## CaSnN2 (space group I-42d)
r²SCAN results
mean electron mass: 0.27 electron masses

## Al4 Ca1 Ir1 Si2 (space group P4/mmm)
r2SCAN-L results
density of states within about 0.2 eV of the Fermi level: 0.193 states/eV per atom